Simulation summary

BeZnO2 (I-42d, tetragonal), +1.5% biaxial strain in the (100) plane | r2SCAN meta-GGA | volume per atom: 9 Å3/atom
KRbRuO2Cl4 (I-4m2, tetragonal) | GGA-PBEsol | formation energy from the elements: -1.3 eV atom⁻¹
TaW3 (P2/m) | GGA-PBEsol | softest optical mode frequency at q = 0 (negative if unstable): 147.5 1/cm | λ: 0.172 | electron mean free path λ (300 K): 27.11 nm
Ba2ZnWS6 (Fm-3m) | DFT-LDA | density of electronic states g(E) within roughly 0.2 eV on either side of the Fermi level: 0.240 states/eV per atom